DFT results

Task: estimate the DFT-r2SCAN result for rhombohedral Ni3Li2O5 [R-3m].
Answer: enthalpy of formation -1.4 eV per atom

Task: estimate the DFT-r2SCAN result for rhombohedral ZrScB2N [R3m].
Answer: enthalpy of formation -1.4 eV per atom

Task: estimate the DFT-PBEsol result for tetragonal LaCaH3F2 [P-4m2].
Answer: enthalpy of formation -2.0 eV per atom

Task: estimate the DFT-r2SCAN result for W12Si23Bi4As [P4/nmm].
Answer: enthalpy of formation -0.2 eV per atom

Task: estimate the r²SCAN+rVV10 result for cubic Y4C3 [I-43d].
Answer: enthalpy of formation -0.4 eV per atom

Q: What does DFT-r2SCAN give for orthorhombic NbGe2 [Cmcm]?
A: The enthalpy of formation is -0.2 eV per atom.
Experimentally, NbGe2 (P6222) has a formation enthalpy of -20.8 kcal/mol (298 K).

Task: estimate the DFT-r2SCAN result for orthorhombic MoInScO6 [Pbcn].
Answer: enthalpy of formation -2.5 eV per atom

Q: What does DFT-r2SCAN give for monoclinic Ga12ZnAs2Se13 [Cm]?
A: The enthalpy of formation is -0.7 eV per atom.

Task: estimate the DFT-r2SCAN result for monoclinic CaLaPO4F2 [Cc].
Answer: enthalpy of formation -3.6 eV per atom

Q: What does DFT-r2SCAN give for ζ-Mn2N [Pbcn]?
A: The enthalpy of formation is -0.5 eV per atom.

Task: estimate the DFT-r2SCAN result for tetragonal NiLa2Se2S2 [I4/mmm].
Answer: enthalpy of formation -1.9 eV per atom

Q: What does DFT-r2SCAN give for CeCmO4 [P21/m]?
A: The enthalpy of formation is -3.2 eV per atom.